HfSiSe in P4/nmm (r2SCAN structure) was studied in LAK + Boltzmann transport with a constant relaxation time (remark: the same calculation in r2SCAN missed its lab check on Hall coefficients for a constant mean free path; so anisotropic that a polycrystal's value can lie far from the mean), where its ordinary weak-field Hall coefficient at 295 K (negative if electron-like) (field along a) equals -12.3 ×10⁻¹⁰ m³/C, its ordinary weak-field Hall coefficient at 295 K (negative if electron-like) (field along c) equals 3.23 ×10⁻¹⁰ m³/C and its ordinary weak-field Hall coefficient at 295 K (negative if electron-like) (averaged over directions) equals -7.12 ×10⁻¹⁰ m³/C.

The removal of one surface atom as SiHF(g) on Si(110), with one H on each top Si atom, after adsorbing 0.8 HF per nm² (1.25 nm² cell) was studied in r2SCAN+rVV10 (remark: not checked against measurements; a rebuilt layer, which a real surface needn't reach; an upper bound), where its removal energy (at the easiest site found, with any ligands taken from the surface) equals 4.54 eV.

gaseous GeH2(NCMe) (name: (acetonitrile)dihydridogermanium) was studied in ωB97X-D3(BJ), where its Hirshfeld charge on the Ge atom equals 0.00 e, its Hirshfeld charge on each lone H on the central Ge equals -0.12 e and its Hirshfeld charge on the acetonitrile ligand equals 0.24 e.

Within r²SCAN, an H atom (neighbours In at 2.25 Å (which has 4 O); nearest O at 2.32 and 2.63 Å) with the most spin in its sphere at interstitial H (charge 0; as H on metal; nearest metals In at 2.2 Å, Ga at 2.7 Å, Ga at 2.9 Å, Zn at 3.0 Å and Zn at 3.0 Å) in amorphous oxide with a metal composition of In:Ga:Zn = 1:3:2 (remark: a learned potential made the glass; this form is never the stable one in HSE06) is found to have a net s spin on the atom (in its PAW sphere) of 0.321 electrons.